crystal  space group  case  method  remark  result
gas-phase reaction SbH2Cl → SbH + HCl  -  -  CCSD(T)//ωB97M-V  not checked against measurements; the products need a change of spin  activation enthalpy at 298 K (one step) 203.1 kJ/mol
phosphorus at the coincidence-lattice interface between Ru(0001) and the Ta-terminated (0001) face of WC-type TaN  -  on the most loosely packed Ru site, 1.01 nm²/solute, 16:13 matched surface cells, rotated 13.9°, TaN strained by 2.2%/2.2%  DFT-r2SCAN  not checked against measurements; an idealized interface, with no sites tried inside the TaN  segregation energy from a substitutional site in bulk Ru (negative if bound) -0.69 eV
(101)-oriented α-cristobalite SiO$_2$ with a single-silanol surface concentration of 4.9 × 10¹⁴ cm⁻²  -  surface O atom (bonded to Si, and to Mg of the adsorbate; accepting an H bond from N; level with the adsorbate-free surface's top heavy atom; one of 2 alike) beside reacted bis(N,N'-diisopropylacetamidinato)magnesium (turned into C16H36MgN4 (with H2 from the slab, on O)), adsorbed at a surface density of 0.61 × 10¹⁴ per cm²  PBEsol ΔSCF on r2SCAN+rVV10 geometries  its lab check passed, but had no case like this; other products may be lower  core-level O 1s binding energy (from the vacuum level of the adsorbate-free surface, calibrated to one measured line) 536.17 eV; core-level O 1s binding-energy shift (relative to the substrate's own line) -1.77 eV
free-standing α-Al$_2$O$_3$(11$\bar{2}$0) thin film (corundum, R$\bar{3}$c, 6 cation layers)  -  indexing cell: 4.8 × 4.8 × 13.0 Å, adsorbates: none  r2SCAN+rVV10  not checked against measurements  mean bond length in cation layer 1 (counted from the surface, mean of both faces) 1.851 Å; mean bond length in cation layer 2 (counted from the surface, mean of both faces) 1.900 Å; mean bond length in cation layer 3 (counted from the surface, mean of both faces) 1.899 Å
Ga/Nb co-substituted HfO$_2$ (monoclinic, P21/c) with cation fractions of 12.5% and 12.5%, respectively  -  fully relaxed Hf$_{24}$Ga$_4$Nb$_4$O$_{64}$ supercell, one special quasi-random structure  DFT-HSE06  not checked against measurements  calculated band gap (counting any defect levels) 4.58 eV
Σ7 (321)[-111] symmetric tilt grain boundary in CsCl-type RhAl  -  -  DFT-PBEsol  not checked against measurements  grain boundary energy 1.293 J/m²
α-PbO$_2$-type TiO$_2$ supercell (12 formula units) containing 2 La on the Ti sublattice and 1 oxygen vacancy  -  lowest-energy configuration found, relaxed to zero stress, space group P$\bar{1}$  r2SCAN+rVV10  not checked against measurements; the α-PbO2-type cell is probably only metastable; the α-PbO2-type cell is partly reconstructed; the α-PbO2-type cell's phonons weren't tested  mean bond length of Ti 1.924 Å; effective coordination number of Ti 5.1; mean bond length of La 2.478 Å; effective coordination number of La 7.5
amorphous In-Ga-Zn oxide (In:Ga:Zn = 1:1:4)  -  O atom (bonded to 2 Ga and 1 Zn; 3.66 Å from the defect) at an O vacancy (charge +2; the missing O was bonded to 1 In, 1 Ga and 2 Zn; nearest metals Zn at 1.7 Å, Zn at 2.1 Å, Ga at 2.3 Å, In at 2.7 Å and Zn at 3.1 Å)  LAK on r2SCAN geometries  such values missed their lab check; a learned potential made the glass  quadrupole coupling C_Q of ¹⁷O 5.12 MHz
the gas-phase reaction VO(OiPr)3 → V(O)H(OiPr)2 + Me2CO  -  -  CCSD(T)//PBE0-D3(BJ)  not checked against measurements  reaction enthalpy at 298 K 183.3 kJ/mol
diffusion of the interstitial O in bulk CsCl-type IrAl  -  -  DFT-PBEsol  not checked against measurements  migration barrier 0.29 eV
clean RuAl(110) slab  -  surface Ru atom (bonded to 6 Al and 4 Ru, and to 2 O and Ru of the adsorbate; 0.1 Å above the adsorbate-free surface's top heavy atom; one of 2 alike) beside intact adsorbed RuO4, adsorbed at a surface density of 1.00 × 10¹⁴ per cm²  r2SCAN ΔSCF on r2SCAN+rVV10 geometries  its lab check passed, but had no case like this; partly dissociated, with a bond stretched by over 18%; its calibration, in a metal, may not carry over; at best metastable, as a reacted form is lower  core-level Ru 3d5/2 binding energy (from the Fermi level, calibrated to one measured line) 279.47 eV
TiN/AlN/TiN stack in short circuit ((0001)-oriented wurtzite film, N-terminated (111) electrodes)  -  sharp-interface monodomain model, 8 cation planes, TiN (NaCl prototype, Fm-3m) strained to the film's in-plane cell  RPBE on r2SCAN+rVV10 geometries  the same calculation in r2SCAN+rVV10 missed its lab check; an electrode reconstructed; sensitive to the k-mesh; includes any change in the interface's bonding  change in the electron barrier on polarization switching (pointing away from the electrode minus toward it) -0.39 eV
bare Ge(100), with buckled dimers (p(2×2))  -  surface Ge atom (bonded to 3 Ge, and to Cl of the adsorbate; 0.5 Å below the adsorbate-free surface's top heavy atom) beside reacted HCl (split into Cl (on Ge) and H (on Ge)), coverage 0.78 per nm²  r2SCAN on r2SCAN+rVV10 geometries  other products may be lower  Bader charge of Ge (ground state) 0.44 e; Bader charge of Ge (with the core hole, counting its charge) 0.19 e
a free-standing (100) film of 8 cation layers cut from polar orthorhombic (Pca21) Hf0.5Zr0.5O2  -  polar axis c, Hf and Zr in alternate planes, with 2 × (O replaced by 2 F) on each face per 26 Å² cell  r2SCAN+rVV10  not checked against measurements; the k-mesh can miss a band edge  ionisation energy (polarization's positive face) 9.36 eV; ionisation energy (polarization's negative face) 9.56 eV; electron affinity (polarization's positive face) 4.92 eV; electron affinity (polarization's negative face) 5.12 eV; calculated band gap (counting any surface states) 4.44 eV
nickel monoaluminide  Pm$\bar{3}$m, No. 221  interstitial oxygen atom (O$_\text{i}$)  RPBE  not checked against measurements  formation energy relative to that of O's most stable site (extreme Ni-rich limit, where a native defect costs no energy) 0.37 eV; formation energy relative to that of O's most stable site (extreme Al-rich limit, where a native defect costs no energy) 1.28 eV; formation energy relative to that of O's most stable site (chemical potentials midway between their two extremes) 0.83 eV
bare (0001) face of ruthenium  -  (2,4-dimethylpentadienyl)(ethylcyclopentadienyl)ruthenium adsorbed on a full inhibitor layer of pyridine (bound by pyridine → pyridine*; 2.5 per nm²), surface cell area 1.57 nm²  transition-state theory on optB88-vdW//r2SCAN+rVV10  not checked against measurements; with estimated vibrations  Arrhenius activation energy of molecular desorption (250 °C) 0.88 eV; log10 of the rate constant of molecular desorption in s⁻¹ (150 °C) 8.4; log10 of the rate constant of molecular desorption in s⁻¹ (250 °C) 10.4; log10 of the rate constant of molecular desorption in s⁻¹ (350 °C) 11.8